Q: What does HSE06@PBE give for the (100) beta-gallium sesquioxide surface (space group C2/m, no. 12) (17.9 Å thick film)?
A: The E_vac − E_VBM is 8.4 eV.

Q: What does DFT-r2SCAN give for Ga substituting for Al (site 2 of 3) in Na7Al3O8 (space group P-1) (1 in 6)?
A: The unit-cell parameter a is 5.859 Å, the b-axis lattice constant is 7.949 Å, the c-axis lattice parameter is 11.28 Å, the mean distance between the dopant and its 4 nearest neighbours is 1.856 Å and the ΔV_atom/V_atom is 0.696 %.

Task: estimate the PBEsol+D3(BJ) result for a (0001) film of SiO2 (about 7 Å thick, with Se for the outermost O).
Answer: E_vac − E_VBM 6.4 eV

Q: What does PBE+D3 give for a neutral silicon vacancy defect (Vac_Si) (site 1 of 4) in SnSi₄C₅ (space group R3m, no. 160) (periodic cell with 30 atoms) (remark: doubtful)?
A: The theoretical largest spacing between adjacent energy levels near the Fermi level is 0.890 eV.